First-principles data

Within r²SCAN, the (0001) surface of Hf5Sn3 (P63/mcm) (remark: on (0001), next to Hf) is found to have a barrier to splitting adsorbed CH4 in r2SCAN of 0.45 eV, a barrier to splitting gaseous CH4 in r2SCAN of 0.144 eV, an energy of CH4's fragments side by side in r2SCAN of -1.19 eV and a transition-state energy for splitting CH4 in r2SCAN of 0.14 eV.

The (10-12) surface of BaAgP (P63/mmc) was studied in r²SCAN (remark: on (10−12), C next to Ba, H to Ba and P), where its barrier to splitting adsorbed CH4 in r2SCAN equals 1.30 eV, its barrier to splitting gaseous CH4 in r2SCAN equals 1.136 eV and its transition-state energy for splitting CH4 in r2SCAN equals 1.14 eV.

Within r²SCAN, MoCr<sub>2</sub>MnAl<sub>2</sub>(001) surface (P4mm) (remark: on the Cr side of (001), next to Cr) is found to have a barrier to splitting adsorbed CH4 in r2SCAN of 0.97 eV, a barrier to splitting gaseous CH4 in r2SCAN of 0.91 eV, an energy of CH4's fragments side by side in r2SCAN of 0.04 eV and a transition-state energy for splitting CH4 in r2SCAN of 0.91 eV.

the hexagonal PrAg2Zn3(10-10) surface (P6/mmm, No. 191) was studied in r²SCAN (remark: on the PrZn side of (10−10), C next to Pr, H to Pr and Zn), where its barrier to splitting adsorbed CH4 in r2SCAN equals 1.01 eV, its barrier to splitting gaseous CH4 in r2SCAN equals 0.799 eV, its energy of CH4's fragments side by side in r2SCAN equals -0.21 eV and its transition-state energy for splitting CH4 in r2SCAN equals 0.80 eV.

Within r²SCAN, the (101) surface of GdMg (P4/mmm) (remark: on (101), next to Gd) is found to have a barrier to splitting adsorbed CH4 in r2SCAN of 0.90 eV, a barrier to splitting gaseous CH4 in r2SCAN of 0.717 eV and a transition-state energy for splitting CH4 in r2SCAN of 0.72 eV.

The (20-1) surface of Sr3CuZn3 (C2/m) was studied in r²SCAN (remark: on (20−1), C next to Sr, H to Cu and Sr), where its barrier to splitting adsorbed CH4 in r2SCAN equals 1.24 eV, its barrier to splitting gaseous CH4 in r2SCAN equals 1.14 eV and its transition-state energy for splitting CH4 in r2SCAN equals 1.14 eV.

Within r²SCAN, HoRuGe(101) surface (Pnma) (remark: on (101), C next to Ho and Ru, H to Ru) is found to have a barrier to splitting adsorbed CH4 in r2SCAN of 0.58 eV, a barrier to splitting gaseous CH4 in r2SCAN of 0.335 eV and a transition-state energy for splitting CH4 in r2SCAN of 0.33 eV.

Within r²SCAN, the (041) surface of Ca5Al2Sb6 (Pbam) (remark: on (041), C next to Ca, H to Ca and Sb) is found to have a barrier to splitting adsorbed CH4 in r2SCAN of 1.55 eV, a barrier to splitting gaseous CH4 in r2SCAN of 1.341 eV and a transition-state energy for splitting CH4 in r2SCAN of 1.34 eV.